Calculated properties

When solid Zr(C11H19O4)2(NMe2)2 (C11H19O4 has SMILES CC(C)(C)OC(=O)C=C([O-])OC(C)(C)C) (molecular crystal, space group P-1, 4 formula units per primitive cell, hypothetical packing copied from the Ti analogue) is calculated with rev-vdW-DF2, the mean Zr–O bond distance is 2.176 angstrom, the mean Zr–N bond distance is 2.081 angstrom, the nearest O–H distance between neighboring molecules is 2.42 angstrom, the closest intermolecular H···H contact is 2.20 angstrom and the nearest C–H distance between neighboring molecules is 2.81 angstrom.